{"compound": "monoclinic Co₃Pd₄Ni₃", "space_group": "Cm, No. 8", "system": "-2.4% uniaxial strain along [100]", "method": "EAM (force field)", "energy relative to the unstrained cell [meV/atom]": 1.855, "uniaxial stress, positive in tension [GPa]": -1.836}
{"compound": "NbNiSi", "space_group": "F-43m", "system": "-1.5% biaxial strain in the (111) plane", "method": "SevenNet-0 (machine-learned potential)", "energy relative to the unstrained cell [meV/atom]": 2.120, "mean in-plane stress, positive in tension [GPa]": -1.622}
{"compound": "tetragonal Fe₆PtPd₅", "space_group": "P4/mmm, No. 123", "system": "-2.4% uniaxial strain along [100]", "method": "MACE-MPA-0 (machine-learned potential)", "energy relative to the unstrained cell [meV/atom]": 6.419, "uniaxial stress, positive in tension [GPa]": -6.324}
{"compound": "Cs", "space_group": "Im-3m", "system": "-0.8% uniaxial strain along [001]", "method": "PET-OMAD-S (machine-learned potential)", "energy relative to the unstrained cell [meV/atom]": 0.901, "uniaxial stress, positive in tension [GPa]": 0.229}